Calculated properties

According to vdW-DF-cx, a 2D slab of In4ICl3 (remark: doubtful: it includes the strain energy of another functional's geometry) has an energy of mixing from InI and InCl as such sheets of 35.50 meV/atom.